First-principles data

* KNbO3 in Pm, La substituting for Nb, 1 in 6: AM05 M_tot per cell 1.996 Bohr magnetons, largest local magnetic moment (spin contribution) 0.700 Bohr magnetons
* 2H beta-gallium selenide, niobium incorporated on the selenium sublattice, 1/16 substitution: v2-sregTM M_tot per cell 0.995 Bohr magnetons, largest local magnetic moment (spin contribution) 0.683 Bohr magnetons
* MgCd2ZnSe4 in P3m1, Bi substituting for Se (next to 3 Mg and 1 Zn), 1 in 16: WC (remark: doubtful: the moment doesn't fit the electron count, so bands are partly filled on this k-mesh) M_tot per cell 0.778 Bohr magnetons, largest local magnetic moment (spin contribution) 0.190 Bohr magnetons
* Ba2ScSbO6 in Fm-3m, Ge substituting for Sb, 1 in 4: HLE16 (remark: doubtful) M_tot per cell 1.001 Bohr magnetons
* tetragonal Rb₂ZrClBr₅ in I4mm, #107, neutral chlorine vacancy, 36-atom host supercell: BLYP M_tot per cell 1 Bohr magnetons, largest local magnetic moment (spin contribution) 0.352 Bohr magnetons
* InGa5P2As4 in Cm, neutral Ga-on-As antisite (site 2 of 4), 36-atom cell: mTASK (remark: doubtful) M_tot per cell 0.000 Bohr magnetons
* double perovskite Sr₂CaMoO₆, vanadium incorporated on the molybdenum sublattice, 1/4 substitution: r2SCAN M_tot per cell 1 Bohr magnetons, largest local magnetic moment (spin contribution) 0.239 Bohr magnetons
* Ba5Bi2O2 in P4/mmm, neutral Bi vacancy (12-fold site), 36-atom cell: r2SCAN+rVV10 (remark: doubtful: the moment doesn't fit the electron count, so bands are partly filled on this k-mesh) M_tot per cell 0.505 Bohr magnetons, largest local magnetic moment (spin contribution) 0.009 Bohr magnetons
* orthorhombic SrTiSi₂O₇ in Cmcm, #63, iron incorporated on the silicon sublattice, 1/8 substitution: r2SCAN+rVV10 M_tot per cell 4 Bohr magnetons, largest local magnetic moment (spin contribution) 3.023 Bohr magnetons
* tetragonal zircon bismuth vanadate, tungsten incorporated on the vanadium sublattice, 12.5% W substitution: PBEsol M_tot per cell 1 Bohr magnetons, largest local magnetic moment (spin contribution) 0.403 Bohr magnetons
* monoclinic Ga₃Al₂N₄P in Cm, #8, mercury incorporated on the aluminum sublattice (site 1 of 2), 1/6 substitution: LDA (remark: doubtful) M_tot per cell 0.307 Bohr magnetons, largest local magnetic moment (spin contribution) 0.089 Bohr magnetons
* triclinic magnesium vanadium iodide (Mg₂VI₆) in P1̄, #2, bromine incorporated on the iodine sublattice (next to 3 Mg), 1/24 substitution: BEEF-vdW M_tot per cell 12 Bohr magnetons, largest local magnetic moment (spin contribution) 2.681 Bohr magnetons
* cubic magnesium thallium manganese fluoride (MgTl₂MnF₆) in Fm3̄m, #225, chlorine incorporated on the fluorine sublattice, 1/18 substitution: r2SCAN+rVV10 M_tot per cell 15 Bohr magnetons, largest local magnetic moment (spin contribution) 4.446 Bohr magnetons
* hexagonal Ba₃V₂O₃S₄ in P6₃, #173, scandium incorporated on the vanadium sublattice (3-fold site), 1/4 substitution: HSE06 M_tot per cell 2 Bohr magnetons, largest local magnetic moment (spin contribution) 1.553 Bohr magnetons
* pyrite-type lead dioxide, iridium incorporated on the lead sublattice, 1/8 substitution: r2SCAN (remark: doubtful: the moment doesn't fit the electron count, so bands are partly filled on this k-mesh) M_tot per cell 1.469 Bohr magnetons, largest local magnetic moment (spin contribution) 0.773 Bohr magnetons
* monoclinic strontium tellurate (SrTeO₄) in C2/c, #15, neutral antisite strontium on the tellurium sublattice, 24-atom host supercell: r2SCAN+SOC M_tot per cell 3.999 Bohr magnetons, largest local magnetic moment (spin contribution) 1.005 Bohr magnetons, maximum absolute local orbital moment 0.001 Bohr magnetons
* trigonal TlGeSbBr₆ in P312, #149, neutral bromine vacancy, 27-atom host supercell: LDA M_tot per cell 0.999 Bohr magnetons, largest local magnetic moment (spin contribution) 0.276 Bohr magnetons
* monoclinic magnesium cadmium zinc oxide (Mg₂CdZn₂O₅) in C2, #5, neutral magnesium vacancy, 30-atom host supercell: BLYP M_tot per cell 2 Bohr magnetons, largest local magnetic moment (spin contribution) 0.355 Bohr magnetons
* Sr2RuFeO6 in C2/m, neutral Fe vacancy, 40-atom cell: r2SCAN M_tot per cell 24 Bohr magnetons, largest local magnetic moment (spin contribution) 3.966 Bohr magnetons
* rhombohedral lithium lanthanum iron oxide (LiLa₂FeO₆) in R3̄, #148, sulfur incorporated on the iron sublattice, 1/4 substitution: MS0 (remark: not the ground state) M_tot per cell 8 Bohr magnetons, largest local magnetic moment (spin contribution) 2.122 Bohr magnetons
* cubic Ag₃PSe₄ in P4̄3n, #218, neutral phosphorus vacancy, 32-atom host supercell: PBEsol (remark: doubtful: the cell's symmetry or starting geometry may have kept it from a lower structure) M_tot per cell 0.942 Bohr magnetons, largest local magnetic moment (spin contribution) 0.108 Bohr magnetons
* InAlSe3 in Cc, Ge substituting for In, 1 in 6: r2SCAN+D3(BJ) M_tot per cell 0.926 Bohr magnetons, largest local magnetic moment (spin contribution) 0.179 Bohr magnetons
* rhombohedral indium aluminum oxide (In₃AlO₆) in R3̄, #148, cadmium incorporated on the aluminum sublattice (site 1 of 2), 1/4 substitution: r2SCAN+D4 M_tot per cell 1 Bohr magnetons, largest local magnetic moment (spin contribution) 0.099 Bohr magnetons
* orthorhombic Al₄GeSiO₁₀ in Amm2, #38, nitrogen incorporated on the oxygen sublattice (site 4 of 6), 1/30 substitution: PBEsol M_tot per cell 1 Bohr magnetons, largest local magnetic moment (spin contribution) 0.603 Bohr magnetons